Computed values

We ran r2SCAN+rVV10 on SrSbAs [P21/m] and found that its solar absorptance of an opaque sample is 54 %, its visible light transmittance of a 10 nm film is 48 %, its hyperbolic bandwidth is 0.09 eV and its avg. Im ε_inter for λ from 800 to 2500 nm is 22. We ran DFT (r2SCAN) on scandium gold germanide (ScAuGe) [P63mc] and found that its solar absorptance of an opaque sample is 49 %, its visible light transmittance of a 10 nm film is 16 %, its hyperbolic bandwidth is 0.00 eV and its avg. Im ε_inter for λ from 800 to 2500 nm is 18. When Cs2AgAu [Amm2] is calculated with DFT (r2SCAN), the solar absorptance of an opaque sample is 68 %, the visible light transmittance of a 10 nm film is 54 %, the hyperbolic bandwidth is 0.21 eV and the avg. Im ε_inter for λ from 800 to 2500 nm is 9.4. We ran DFT (r2SCAN) on lanthanum yttrium indium carbide (LaY2InC) [P4/mmm] and found that its solar absorptance of an opaque sample is 52 %, its visible light transmittance of a 10 nm film is 26 %, its hyperbolic bandwidth is 0.00 eV and its avg. Im ε_inter for λ from 800 to 2500 nm is 18. We ran DFT (r2SCAN) on tin iridium oxide (SnIrO4) [Cmmm] and found that its solar absorptance of an opaque sample is 79 %, its visible light transmittance of a 10 nm film is 89 % and its avg. Im ε_inter for λ from 800 to 2500 nm is 4.4. When Rb2Sc2Bi2S [I4/mmm] is calculated with r2SCAN+rVV10, the solar absorptance of an opaque sample is 65 %, the visible light transmittance of a 10 nm film is 40 %, the hyperbolic bandwidth is 0.00 eV and the avg. Im ε_inter for λ from 800 to 2500 nm is 6.0. We ran DFT (r2SCAN) on intermetallic NaLiBaSn [F-43m] and found that its solar absorptance of an opaque sample is 57 %, its visible light transmittance of a 10 nm film is 35 % and its avg. Im ε_inter for λ from 800 to 2500 nm is 15. When Magnéli phase V5O9 [P-1] is calculated with r2SCAN+U, the solar absorptance of an opaque sample is 74 %, the visible light transmittance of a 10 nm film is 75 %, the hyperbolic bandwidth is 0.00 eV and the avg. Im ε_inter for λ from 800 to 2500 nm is 9.8. When rock salt gadolinium monophosphide is calculated with DFT (r2SCAN), the solar absorptance of an opaque sample is 63 %, the visible light transmittance of a 10 nm film is 42 % and the avg. Im ε_inter for λ from 800 to 2500 nm is 9.0. When GdN [Fm-3m] is calculated with DFT (r2SCAN), the solar absorptance of an opaque sample is 72 %, the visible light transmittance of a 10 nm film is 56 % and the avg. Im ε_inter for λ from 800 to 2500 nm is 5.9. We ran DFT (r2SCAN) on strontium silver phosphide (SrAgP) [P-6m2] and found that its solar absorptance of an opaque sample is 66 %, its visible light transmittance of a 10 nm film is 34 %, its hyperbolic bandwidth is 0.00 eV and its avg. Im ε_inter for λ from 800 to 2500 nm is 1.6. When praseodymium ytterbium selenide (PrYbSe3) [Cmcm] is calculated with r2SCAN+rVV10, the solar absorptance of an opaque sample is 76 %, the visible light transmittance of a 10 nm film is 72 %, the hyperbolic bandwidth is 0.00 eV and the avg. Im ε_inter for λ from 800 to 2500 nm is 5.8. When cerium gold antimonide (CeAuSb) [P63/mmc] is calculated with r2SCAN+rVV10, the solar absorptance of an opaque sample is 50 %, the visible light transmittance of a 10 nm film is 21 %, the hyperbolic bandwidth is 0.00 eV and the avg. Im ε_inter for λ from 800 to 2500 nm is 16. We ran DFT (r2SCAN) on ScY3Ge2C [Immm] and found that its solar absorptance of an opaque sample is 55 %, its visible light transmittance of a 10 nm film is 27 %, its hyperbolic bandwidth is 0.00 eV and its avg. Im ε_inter for λ from 800 to 2500 nm is 18. When CeMnH5 [Cmcm] is calculated with DFT (r2SCAN), the solar absorptance of an opaque sample is 72 %, the visible light transmittance of a 10 nm film is 64 %, the hyperbolic bandwidth is 0.00 eV and the avg. Im ε_inter for λ from 800 to 2500 nm is 11. We ran r2SCAN+rVV10 on PtLa3NTe [P21/m] and found that its solar absorptance of an opaque sample is 66 %, its visible light transmittance of a 10 nm film is 61 %, its hyperbolic bandwidth is 0.00 eV and its avg. Im ε_inter for λ from 800 to 2500 nm is 17.